## α-cristobalite SiO2(101) surface with 4.9 single silanols/nm², etch step (*O)3SiCl + HCl(g) + H2O(g) → (*O)2SiCl2 + *OH + H2O(g) (HCl breaking the Si-O back bond, with H2O as the proton's relay), 1.63 nm² cell
transition-state theory on rev-vdW-DF2//r2SCAN+rVV10 results
remark: r2SCAN+rVV10 missed its lab check on barriers; a higher saddle may lie on the way; a lower path may exist; a proton is already shared or passed in the adsorbed state
log₁₀ of the surface reaction rate constant k (s⁻¹) from the adsorbed state at 25 °C: -22.1
log₁₀ of the surface reaction rate constant k (s⁻¹) from the adsorbed state at 250 °C: -6.8
log₁₀ of the surface reaction rate constant k (s⁻¹) from the adsorbed state at 600 °C: 1.4